triclinic C4H16B5NO11 (P1, No. 1), +0.75% biaxial strain in the (001) plane
functional: HSE12
theoretical band-gap energy: 7.69 eV

tetragonal Ta3Ni4 intermetallic (I4/mmm, No. 139), +2% uniaxial strain along [100], other dimensions held
functional: PBEsol+DMFT
theoretical band-gap energy: 0.00 eV

hexagonal tantalum tungsten silicide (TaWSi) (P-62m, No. 189)
functional: OFR2
theoretical band-gap energy: 0.00 eV

monoclinic CHN5O3 (Cc, No. 9), -2.4% uniaxial strain along [001]
functional: HSE06+D3
theoretical band-gap energy: 4.83 eV

Sc6WO12 (R-3), -2% uniaxial strain along [1-100]
functional: SCAN0
theoretical band-gap energy: 5.74 eV

trigonal Cd5 S2 Te4 Zn1 (P3m1, No. 156)
functional: HSE06
theoretical band-gap energy: 1.04 eV

tetragonal copper thallium selenide (CuTlSe2) (P-4m2, No. 115), on the lattice of CuTlS2
functional: BEEF-vdW
theoretical band-gap energy: 0.00 eV

tetragonal ordered Zr0.5Ti0.5GeO4 (I-4, No. 82), -1.2% biaxial strain in the (001) plane
functional: mBJ
theoretical band-gap energy: 3.79 eV

trigonal B6 N3 P1 Sb2 (P3m1, No. 156)
functional: HSE06
theoretical band-gap energy: 0.00 eV

tetragonal gold gallium sulfide (AuGaS2) (P42/m, No. 84), on the lattice of AuAlS2
functional: HSE06
theoretical band-gap energy: 4.05 eV

Ag2ZnSnS4 (Ama2)
functional: evGW0@r2SCAN
theoretical band-gap energy: 0.99 eV

triclinic C12H4I4O2S4 (P-1, No. 2), -0.5% biaxial strain in the (100) plane
functional: LDA
theoretical band-gap energy: 0.00 eV

Mg2MoO5 (Cmcm), at 5 GPa
functional: DD-r2SCANH
theoretical band-gap energy: 3.70 eV

V2GaC MAX phase, +2% biaxial strain in the (0001) plane, other dimensions held
functional: PBEsol+DMFT
theoretical band-gap energy: 0.00 eV

cubic ScNi4Zn intermetallic (F-43m, No. 216), +0.75% biaxial strain in the (001) plane
functional: HSE06
theoretical band-gap energy: 0.00 eV

rhombohedral cesium scandium sulfide (CsScS2) (R-3m, No. 166)
functional: PBEsol
theoretical band-gap energy: 1.46 eV